{"compound": "β1-Cu3Al", "method": "DFT-LDA", "mean atomic volume [Å³ per atom]": 11.6}